Computed values

Compound & Symmetry & Method & Result \\
\hline
orthorhombic As2 Ni5 Sn1 & Immm, no. 71 & r2SCAN & elastic constant (C11) 218 GPa; elastic constant (C12) 130 GPa; elastic constant (C13) 127 GPa; elastic constant (C22) 223 GPa; elastic constant (C23) 126 GPa; elastic constant (C33) 253 GPa \\
monoclinic Be1 Cs4 H6 & Cm, no. 8 & r2SCAN+rVV10 & volume 24 Å³/atom \\
monoclinic Ag3 Al1 In1 & P21/c, no. 14 & r2SCAN & states at the Fermi level 0.29 per eV per atom \\
tetragonal In1 Mg2 Rh5 Si2 & P4/mbm, no. 127 & r2SCAN & absorption of a small sphere in water (400 to 700 nm) 21 μm²/μm³; absorption of a small sphere in water (700 to 1350 nm) 5.5 μm²/μm³ \\
fluorite-type lanthanum dihydride & - & r2SCAN & states at the Fermi level 0.30 per eV per atom \\
rhombohedral Bi2 Mg1 Te4 & R-3m, no. 166 & r2SCAN+rVV10 & band centre from the valence band top (filled shells, Te 5p) -2.28 eV \\
rhombohedral Sb2 Ti3 V3 & R32, no. 155 & r2SCAN & mean Bader basin volume (Ti) 11.9 Å³; mean Bader basin volume (V) 14.6 Å³; mean Bader basin volume (Sb) 25.8 Å³ \\
MgCrO3 & P-1 & r2SCAN+U & bulk over shear modulus 1.87; longitudinal sound speed 8.51 km/s; transverse sound speed 4.75 km/s; mean sound speed 5.29 km/s; Debye temperature 736 K; minimum lattice thermal conductivity 2.2 W/(m K) \\
La4AgN2 & Cmcm & r2SCAN & states at the Fermi level per eV per atom of its element (La 5d) 0.82; states at the Fermi level per eV per atom of its element (La 4f) 0.074; states at the Fermi level per eV per atom of its element (Ag 4d) 0.045; states at the Fermi level per eV per atom of its element (N 2p) 0.10 \\
monoclinic As1 Ge1 Te2 Y4 & P2/m, no. 10 & r2SCAN+rVV10 & field gradient Vzz (Ge) 0.92 ×10²¹ V/m²; field gradient's asymmetry (Ge) 0.36; quadrupole coupling size (Ge) 4.38 MHz; highest NQR line (Ge) 0.722 MHz; field gradient Vzz (As) 1.01 ×10²¹ V/m²; field gradient's asymmetry (As) 0.90 \\
cubic Ca1 F12 Mn3 Rb4 & Im-3m, no. 229 & r2SCAN+U & net magnetic moment 0.0 μB/atom \\
Ba5Bi2OTe & P4/mmm & r2SCAN shifted to the HSE06 gap+SOC & calculated onset above band gap 0.12 eV; onset of direct absorption at 10 per μm 1.57 eV; direct absorption at 589 nm 21 per μm; efficiency of an ideal solar cell 0.5 μm thick by direct absorption 10.9 % \\
AlMoSbO6 & P-31c & r2SCAN & mean Bader charge (Al) 2.59 e; mean Bader charge (Mo) 2.40 e; mean Bader charge (Sb) 3.04 e; mean Bader charge (O) -1.34 e \\
K4CrO4 & P-1 & r2SCAN+U & hole mass (at 12° from b) 6.4 m_e; hole mass (at 20° from the normal to the bc plane) 15 m_e \\
rhombohedral Nb3 O24 P6 Y1 & R3, no. 146 & HSE06 & calculated least direct gap 4.61 eV; calculated band gap with spin-orbit coupling 4.59 eV \\
triclinic Cd1 Cl8 Co2 K1 & P-1, no. 2 & r2SCAN+U+rVV10 & volume 25 Å³/atom \\
tetragonal Al1 Co1 Cu1 O4 & P4122, no. 91 & r2SCAN+U & shear modulus 83.9 GPa; Young's modulus 220 GPa; Poisson ratio 0.31; density 5.17 g/cm³; hydrostatic bulk modulus 198 GPa; universal anisotropy index 0.62 \\
CdZnSeS & P3m1 & r2SCAN+SOC & valence split off energy 0.22 eV; valence spin splitting 0.00 meV; conduction spin splitting 0.00 meV \\
Sc2Nb4Si3C3 & C2/c & r2SCAN & formation energy -0.7 eV/atom \\
LiTa2H6 & C2/m & r2SCAN & absorption of a small sphere in water (400 to 700 nm) 19 μm²/μm³; absorption of a small sphere in water (700 to 1350 nm) 7.1 μm²/μm³ \\
tetragonal ordered Hf0.8Ti0.2Zn & P4/mmm, no. 123 & r2SCAN & volume 17 Å³/atom \\
monoclinic Au1 Ba3 Pd3 & C2/m, no. 12 & r2SCAN & volume 29 Å³/atom \\
trigonal Li2 P2 Th1 & P-3m1, no. 164 & r2SCAN & volume 21 Å³/atom \\
hexagonal Co1 La3 & P63/mcm, no. 193 & r2SCAN & plasma frequency 2.57 eV; rms Fermi velocity 2.52 ×10⁵ m/s; resistivity times mean free path 20.4 ×10⁻¹⁶ Ω m²; lowest plasma frequency 2.19 eV; highest plasma frequency 3.21 eV; resistivity times mean free path along best axis 13.3 ×10⁻¹⁶ Ω m² \\